clean Ru(0001), reaction CCTBA → Co2(CO)5(C6H10)* + CO* (CCTBA = dicobalt hexacarbonyl tert-butylacetylene), 1.01 nm² supercell by RPBE//r2SCAN+rVV10 (remark: r2SCAN+rVV10 missed its lab check on barriers; a lower path may exist; the adsorbed molecule has a nearly broken bond) => activation barrier from the adsorbed state 0.32 eV
bixbyite In2O3 in Ia-3, Mg_{In} defect, charge +1, spin 1, on the In site with 6 O at a mean 2.19 Å, about C1 symmetry, nucleus: Mg with 6 O at 2.06 to 2.20 Å, part of the defect, 2.2 Å from the atom with the most spin by hybrid DFT (HSE06) (remark: a lower, rearranged state exists; the isotropic part lacks core polarization) => A_iso(²⁵Mg) 3.25 MHz, anisotropic ²⁵Mg hyperfine coupling constant b (A∥ = a + 2b) 0.10 MHz
hydroxylated (001) surface of anatase TiO2, bearing 4.7 terminal OH groups per square nanometre, reaction O-TiCl3* + H2O → O-TiCl2(OH)* + HCl (co-reactant's ligand exchange; following O-H* + TiCl4 → O-TiCl3* + HCl; the grafted Ti is bonded to one O and one OH of the surface), 1.28 nm² surface cell by r2SCAN+rVV10 => ZPE contribution to the surface reaction barrier E_a, referenced to the adsorbed reactant -0.03 eV, zero-point vibrational energy (ZPVE) correction to the TS energy, relative to the separated reactants 0.07 eV, zero-point correction to E_ads before reaction 0.10 eV
gas-phase ion-pair formation e⁻ + BCl(NMe2) → BCl⁻ + NMe2⁺ + e⁻ by PBE0-D3(BJ)//ωB97X-D3(BJ) (remark: not checked against measurements; a ground state's spin is unsure; the ion is taken intact, though it has a lower isomer) => thermodynamic energy threshold E_thr at 0 K 12.46 eV
Si2H6(ads) on TiSi2(111) (C54 phase, Si-terminated, precovered with CH3CH(CH3)O at 4.4 × 10¹⁴ cm⁻²), surface cell area 1.36 nm² by optB88-vdW//rev-vdW-DF2 (remark: the search may have missed a lower arrangement of the layer; a rough estimate, and no saddle) => energy barrier for the molecule to penetrate the adlayer, relative to the gas phase 0.15 eV
Au3Cd in Pm-3m, r2SCAN structure by r2SCAN + Boltzmann transport with a constant mean free path (remark: this method missed its lab check) => n_H(295 K) from the magnitude of the mean Hall coefficient 9.63 ×10²² cm⁻³, carrier Hall mobility normalised to a mean free path of 1 nm at 295 K 0.736 cm² V⁻¹ s⁻¹
CH3NCH2* dissociation to CH2NCH2* + H* on the NiSi(111) surface exposing both Ni and Si by optB88-vdW//rev-vdW-DF2 (remark: the same calculation in rev-vdW-DF2 missed its lab check) => transition-state energy relative to the adsorbed reactant 1.06 eV, apparent activation energy relative to the gas-phase reactant -1.35 eV
GaN in P63mc, wurtzite structure, in tension along [10-11], other stresses relaxed by DFT (r2SCAN) => Ga-N bond length (most elongated bond of this type) under a tensile strain of 12.5% 2.095 Å, Ga-N bond length (most elongated bond of this type) under a tensile strain of 15% 2.145 Å, Ga-N bond length (most elongated bond of this type) under a tensile strain of 17.5% 2.234 Å, Ga-N bond length (most elongated bond of this type) under a tensile strain of 18.8% 2.308 Å
Y–Ti co-doped polar o-phase HfO2 (Pca2_1) with Y on 6.25% and Ti on 3.12% of cation sites, compensated by vacancies on 1.56% of O sites, σ = 0, Hf29Y2TiO63 SQS (one configuration), homogeneous P reversal through P4_2/nmc by DFT (r2SCAN) (remark: the same calculation in r2SCAN+rVV10 missed its lab check; the tetragonal structure is distorted; real films switch at far lower fields) => intrinsic coercive field for forward switching, from the steepest slope of the energy path 13.9 MV/cm, homogeneous-switching coercive field from the path's steepest slope, backward 17.2 MV/cm
α-cristobalite SiO2(101) surface with 4.9 single silanols/nm², etch step (*O)3Si(SH) + HF(g) → (*O)2SiF(SH) + *OH (HF breaking the Si-O back bond), 1.63 nm² surface cell by RPBE//r2SCAN+rVV10 (remark: not checked against measurements) => ΔE_ads prior to reaction (< 0 when bound) -0.31 eV, product energy relative to the separated reactants 1.21 eV, reaction energy E_rxn of product formation at the best site located, referenced to infinitely separated reactants -0.10 eV
a-Si3N4 with 4.3 NH2/nm² and 4.3 NH/nm², reaction [C2H3O2]* + WF6 → F* + [C2H3O2]WF5 at a full inhibitor layer of acetic acid (bound by AcOH + NH2* → C2H3O2* + NH3; 4.3 per nm²), 1.16 nm² slab cell, gas phase at 10 Pa by transition-state theory on HSE06-D3(BJ)//r2SCAN+rVV10 (remark: not checked against measurements; a higher saddle may lie on the way; from a constrained structure, not a true saddle; its edge-sharing tetrahedra may be unusually reactive; one patch of a glass that a learned potential made; the by-product is still bonded; the slab has a lower form; with estimated vibrations) => lg(r_net / s⁻¹) per site, competing pathways excluded, T = 250 °C -10.7, lg(r_net / s⁻¹) per site, competing pathways excluded, T = 400 °C -8.4, lg(r_net / s⁻¹) per site, competing pathways excluded, T = 550 °C -6.9
non-crystalline RuO2 skin on Ru(0001) carrying 3.8 OH groups per nm² (native oxide of ruthenium, modelled), HfCl4 adsorbed on a full inhibitor layer of bis(dimethylamino)dimethylsilane (bound by SiMe2(NMe2)2 + H* → SiC4H12N* + C2H7N; 1.9 per nm²), 1.57 nm² supercell by r2SCAN+rVV10 (remark: not checked against measurements; one patch of a glass that a learned potential made) => molecular E_ads, negative for exothermic adsorption -0.73 eV
gaseous TaF5(AsH3), name: (arsine)pentafluorotantalum by ωB97X-D3(BJ) => minimum Ta–F distance between central atom and ligand 1.855 Å, max. central atom-ligand distance d(Ta-F) 1.887 Å, distance between the tantalum and arsenic atoms 2.808 Å, narrowest As–Ta–F angle 80 °, largest ∠As–Ta–F 179 °, smallest F–Ta–F bond angle 88 °
PdAl2 in Fm-3m by RPBE (remark: not checked against measurements) => ρ₀λ product (constant mean free path approximation) 8.04 ×10⁻¹⁶ Ω m²
NMe3 adsorbed on bare Ir(111), coverage 0.98 per nm², intact by r2SCAN+rVV10 (remark: this method missed its lab check) => energy of adsorption, negative when adsorption is favorable -1.63 eV
MgPd5P in P4/mmm, (110) top surface, current along [1-10], single crystal with fully diffuse surfaces by r2SCAN + a Boltzmann size-effect model (remark: not checked against measurements; its bulk resistivity comes from a calculation that missed its lab check) => electrical resistivity as a 5 nm thin film at 295 K 39.4 μΩ·cm, electrical resistivity as a 10 nm thin film at 295 K 26.8 μΩ·cm, electrical resistivity as a 20 nm thin film at 295 K 19.7 μΩ·cm
a-Al2O3 with a surface OH coverage of 7.2 per nm², dicarbonyl(methylcyclopentadienyl)(nitrosyl)molybdenum adsorbed on a full inhibitor layer of acetic acid (bound by AcOH + OH* → C2H3O2* + H2O; 5.4 per nm²), less one molecule per cell,, 1.11 nm² supercell by HSE06-D3(BJ)//r2SCAN+rVV10 (remark: not checked against measurements; one patch of a glass that a learned potential made; the reference layer relaxed to a lower form; the slab has a lower form) => molecular E_ads, negative for exothermic adsorption -0.97 eV
interstitial hydrogen in low-density amorphous InGaZnO4 (5.53 g/cm³), number of atoms: 168, sample index: 1, Fermi level: CBM, reference: ½H2 by DD-PBE0 (remark: a learned potential made the glass; not checked against measurements; includes a lasting rearrangement of the glass) => minimum formation energy across sites in the -1 charge state (O–H configuration with two electrons trapped nearby) -0.58 eV
gas-phase dissociative ionization e⁻ + NEt → C2H5⁺ + N + 2 e⁻, parent molecule: ethylnitrene by B2GP-PLYP-D3(BJ)//ωB97X-D3(BJ) (remark: not checked against measurements) => thermodynamic energy threshold E_thr at 0 K 11.12 eV
adsorbed Ta(NH2)Cl on ε-TaN(10-11) (N termination) by RPBE//rev-vdW-DF2 (remark: the same calculation in rev-vdW-DF2 missed its lab check) => E_form using solid Ta and HCl, NH3 and H2 gases as references -2.50 eV
ZnO (P63mc) with Sn on 2.78% of the Zn sites (1.2×10²¹ cm⁻³), periodic array of neutral dopants, at the undoped r2SCAN lattice, site symmetry 3m by DFT (r2SCAN) (remark: not checked against measurements) => average distance from Sn to its nearest neighbors 2.149 Å, distance from Sn to its closest neighboring atom 2.125 Å, maximum nearest-neighbor (NN) distance d_max of Sn 2.220 Å, Sn displacement from the substitutional site 0.10 Å, mean undoped-host bond length at the substitution site 1.973 Å
gas-phase reaction GaH2(OEt) → GaH2(OH) + C2H4 by ωB97M-V//PBE0-D3(BJ) (remark: not checked against measurements) => 298 K reaction enthalpy 53.0 kJ/mol, ΔG (298 K, 1 bar) 10 kJ/mol, ΔG (500 K, 1 bar) -21 kJ/mol, ΔG (700 K, 1 bar) -51 kJ/mol
Si in Fd-3m, ordered alloy with Bi on 1 of 16 Si sites, neutral Si15Bi supercell, space group F-43m, uniaxial tension along [111], all other stress components relaxed by DFT (r2SCAN) => tensile Cauchy stress σ at a strain of 1% 1.34 GPa, tensile Cauchy stress σ at a strain of 2.5% 3.37 GPa, tensile Cauchy stress σ at a strain of 5% 6.92 GPa, tensile Cauchy stress σ at a strain of 7.5% 10.3 GPa, tensile Cauchy stress σ at a strain of 10% 13.2 GPa, tensile Cauchy stress σ at a strain of 12.5% 15.0 GPa
bare Cu(111) versus amorphous SiO2 with 4.1 OH per nm², initial uptake of TiBr4 with no inhibitor, precursor at 10 Pa by transition-state theory on r2SCAN+rVV10 (no better than guessing on published processes) (remark: this method missed its lab check on sticking probabilities; first steps on ideal surfaces, not a film's selectivity; one patch of a glass that a learned potential made; the reference surface relaxed to a lower form; the slab has a lower form; this approach missed its lab check on selectivity; uptake on Cu(111) is rough; uptake on SiO2 is rough) => log10 of the uptake rate ratio of Cu(111) to SiO2 at 250 °C 2.7